Calculated properties

Q: What does r2SCAN give for β-CdP2 (P43212)?
A: The density is 4.13 g/cm³, the energy above competing phases is -46 meV/atom and the cohesive energy is 2.82 eV/atom.
In experiments on CdP2 (tetragonal), the density is 4.19 g/cm³.